Calculated properties

* tetragonal SnGa<sub>2</sub>Te (I-42d, no. 122): DFT-r2SCAN electronic permittivity by r2SCAN 16.24
* Th2S3-type titanium(III) oxide: DFT-r2SCAN electronic permittivity by r2SCAN 16.71; vs lab value: Ti2O3 (R-3c): electronic permittivity 31.2 (in the basal plane, IR reflectance oscillator fit)
* orthorhombic TaTiGaO<sub>6</sub> (Pna2<sub>1</sub>, no. 33): DFT-r2SCAN electronic permittivity by r2SCAN 5.17
* rhombohedral InScTe<sub>3</sub> (R3m, no. 160): DFT-r2SCAN electronic permittivity by r2SCAN 9.72
* orthorhombic Cd<sub>2</sub>MgO<sub>3</sub> (Cmcm, no. 63): DFT-r2SCAN electronic permittivity by r2SCAN 4.30
* monoclinic ordered ZnGe<sub>0.5</sub>Si<sub>0.5</sub>N<sub>2</sub> (P2<sub>1</sub>, no. 4): DFT-r2SCAN electronic permittivity by r2SCAN 5.11
* Sn3SiO8 (Immm): DFT-r2SCAN electronic permittivity by r2SCAN 3.95
* monoclinic magnesium orthogermanate (C2/m, no. 12): DFT-r2SCAN electronic permittivity by r2SCAN 3.14
* sulvanite NbCu<sub>3</sub>Te<sub>4</sub> (P-43m, no. 215): DFT-r2SCAN electronic permittivity by r2SCAN 8.96
* Cd4Te3Se (P-43m): DFT-r2SCAN electronic permittivity by r2SCAN 7.32
* tetragonal barium tritelluride (P-42<sub>1</sub>m, no. 113): DFT-r2SCAN electronic permittivity by r2SCAN 10.40
* orthorhombic GaGeI (Cmcm, no. 63): DFT-r2SCAN electronic permittivity by r2SCAN 9.31